Computed values

| formula | space group | system | functional | remark | result |
|---|---|---|---|---|---|
| GaInAsSb on InAs at −1.2% strain, cation first | - | - | DFT-PBEsol | - | unsigned barrier strain 1.32 % |
| LuRhBi | F-43m | (111) surface | r2SCAN+rVV10 | - | E$_{surf}$ 1.3 J/m^2 |
| Zr Σ7(21-30) with two Pt | - | - | VASP (PBEsol) | - | boundary energy σ$_{GB}$ -0.508 J/m^2; solute segregation energy -1.39 eV per solute; GB excess volume 0.582 angstrom |
| V$_{4}$Rh$_{3}$AlO$_{16}$ | C2/m | - | DFT-r2SCAN | - | heat of formation -2.1 eV/atom |
| PbRh$_{3}$Ge$_{2}$ | P2$_{1}$/c | - | DFT-r2SCAN | - | crystal density 10.93 g cm⁻³; energy above the lowest-energy combination of other phases 10 meV atom⁻¹; cohesive energy 4.93 eV/atom; electronic density of states at the Fermi level N(E$_{F}$) 0.34 per eV per atom |
| WC/2.3 nm HfO$_{2}$/0.5 nm SiO$_{2}$ gate stack (cap plane: 1 Y, O plane: 3 N) | - | - | Tsu-Esaki tunnelling with the PBEsol/HSE06 barrier and PBEsol band mass | - | log₁₀ of the gate current density J$_{g}$ -5.33 A/cm² |
| CsPdSb | P4/nmm | - | r2SCAN+rVV10 | - | heat of formation -0.5 eV/atom |
| MgO: MgO with 1 C, 2 O, 1 Ti and 1 H added, and 1 Mg removed, in charge state +1, structure dd87c3 | - | - | DFT-r2SCAN | - | E$_{rel}$ (start = 0) -0.28 eV |
| delta-AlO$_{2}$H | Pmn2$_{1}$ | - | r2SCAN+rVV10, with polar phonons by Feynman's polaron | - | Fröhlich polaron mass for electrons 0.538 m₀ |
| CsCl-type RhSc(110) slab | - | - | DFT-PBE | - | E$_{surf}$ 1.6 J/m^2 |
| RbSb$_{4}$O$_{6}$I | P6/mmm | - | DFT-HSE06 | - | calculated band gap E$_{g}$ 3.3 eV |
| Sn$_{15}$Mo$_{4}$Ti$_{9}$Hf$_{12}$ | P-31m | - | DFT (LDA) | - | volume per atom 19 Å³/atom |
| CdI(101) slab | I4/mmm | - | r2SCAN+rVV10 | perhaps lowered by a distortion | E$_{surf}$ 0.2 J/m^2 |
| PtSr(10-12) slab | P6$_{3}$/mmc | - | DFT-PBE | - | electron work function 2.9 eV |
| Y$_{2}$LiCsO$_{4}$ | R-3m | - | DFT-r2SCAN | - | crystal density 5.19 g cm⁻³; cohesive energy 5.69 eV/atom |
| LiBaRh4 | P-6m2 | (10-10) surface | DFT-r2SCAN | - | E$_{surf}$ 1.1 J/m^2 |
| Lu$_{9}$Na$_{5}$K$_{4}$O$_{18}$ | P31m | - | DFT-r2SCAN | - | crystal density 6.96 g cm⁻³; energy above the lowest-energy combination of other phases 12 meV atom⁻¹; cohesive energy 5.75 eV/atom |
| Sn$_{2}$Ir$_{2}$La(101) slab | P4/nmm | - | DFT-PBE | perhaps lowered by a distortion | E$_{surf}$ 1.0 J/m^2 |
| SnSe doped to 10^19.83 cm⁻³ with sodium and grown at 300 °C with the anion chemical potential a fraction 1 of the way from the anion-poor to the anion-rich limit | - | - | VASP (PBEsol with hybrid band edges) | in holes, at the solubility limit | base-10 logarithm of the doping limit per cm³ 19.42 |
| Zr$_{12}$P$_{13}$Se$_{11}$ | Pmm2 | - | DFT-r2SCAN | - | volume per atom 20 Å³/atom |
| Ti$_{6}$Sr$_{7}$GeO$_{21}$ | R-3 | - | DFT-r2SCAN | - | magnetic moment 0.0 μB/atom |
| ZnCdS$_{2}$ | I-42d | - | r2SCAN+rVV10 | - | volume per atom 22 Å³/atom |
| chalcopyrite AlCuTe$_{2}$(100) slab | - | - | r2SCAN+rVV10 | - | E$_{surf}$ 0.6 J/m^2 |
| CuMg$_{2}$Ca$_{2}$P$_{3}$ | P6$_{3}$/mmc | - | DD-r2SCANH with spin-orbit coupling | - | calculated band gap E$_{g}$ 1.3 eV |